DFT results

Within PBE+D3(BJ), SnHfCl8 (space group P2) is found to have a calculated smallest direct gap of 2.435 eV.

β-quartz GeO2 (space group P6_222) was studied in HSE06@PBE, where its calculated band gap equals 4.86 eV. Experimentally, GeO2 (rutile, P42/mnm) has a band gap of 4.68 eV.

FeCuBaYO5 (space group P4mm) was studied in revPBE, where its density of states within about 0.2 eV of the Fermi level equals 0.236 states/eV per atom, its spin polarisation near the Fermi level equals -9.09 % and its largest spin moment on one atom equals 3.094 μB.

Within DFT-LDA, xifengite (Fe5Si3) (-3.6% biaxial strain in the (0001) plane, other dimensions held) is found to have a density of states within about 0.4 eV of the Fermi level of 0.841 states/eV per atom, a spin polarisation near the Fermi level of -30.25 % and a largest spin moment on one atom of 1.606 μB. Experimentally, unstrained Fe5Si3 (Mn5Si3 type, P63/mcm) has an ordered moment of 1.55 μB (for Fe, other of two inequivalent Fe sites).

Within DFT (r2SCAN), KS (space group P-62m) is found to have a calculated smallest direct gap of 2.058 eV.

Within MACE-MPA-0 (machine-learned potential), Ni2FeB3 (space group C2/m) (+1.5% shear strain between [100] and [010]) is found to have an energy relative to the unstrained cell of 0.747 meV/atom and a shear stress of 2.019 GPa.

Within DFT (PBE), NbO2 (space group I4_1/amd) is found to have a density of states within about 0.2 eV of the Fermi level of 0.254 states/eV per atom.

ZrHfCN (space group R3m) (-2.4% biaxial strain in the (0001) plane) was studied in revTPSS, where its density of states within about 0.2 eV of the Fermi level equals 0.241 states/eV per atom and its mean Fermi velocity equals 8.602 10⁵ m/s.

Within DFT (r2SCAN), VCsBr3 (space group P6_3/mmc) (+1.5% biaxial strain in the (10-10) plane) (remark: not the ground state; without LO-TO splitting) is found to have a highest zone-center phonon of 266 cm-1.

ZnAu7 (space group P2/m) (+1.5% uniaxial strain along [010], other dimensions held) was studied in DFT (PBE), where its density of states within about 0.2 eV of the Fermi level equals 0.295 states/eV per atom.

InGa6As7 (space group R3m) (at 4 GPa) was studied in DFT (PBEsol), where its lattice constant a equals 3.974 Å, its lattice constant c equals 68.31 Å, its density equals 5.640 g/cm³, its mean distance to the nearest neighbour equals 2.418 Å, its shortest distance from In to its first shell of neighbours equals 2.520 Å and its longest distance from In to its first shell of neighbours equals 2.577 Å.

TaNb2VO10 (space group Pm) (-0.5% uniaxial strain along [100]) was studied in DFT (PBEsol), where its energy relative to the unstrained cell equals 0.303 meV/atom and its uniaxial stress, positive in tension equals -1.138 GPa.

YInN2 (space group C2/m) (+1% uniaxial strain along [100]) was studied in DFT (PBEsol), where its energy relative to the unstrained cell equals 1.054 meV/atom and its uniaxial stress, positive in tension equals 2.613 GPa.

Within LDA+U, ordered Ba0.5Sr0.5MnO3 (space group P-6m2) (remark: not the ground state) is found to have a largest spin moment on one atom of 3.000 μB.

Within Stillinger-Weber (force field), ordered Cd0.5Zn0.5Se (space group P3m1) is found to have a shear modulus (Hill average) of 30.10 GPa, a Young's modulus (Hill average) of 77.40 GPa, an elastic constant C11 of 112.2 GPa, an elastic constant C12 of 43.22 GPa, an elastic constant C13 of 34.55 GPa and an elastic constant C33 of 95.84 GPa.

ordered Sr0.5Ba0.5ZrO3 (space group P4/mmm) was studied in AM05, where its calculated band gap equals 3.13 eV.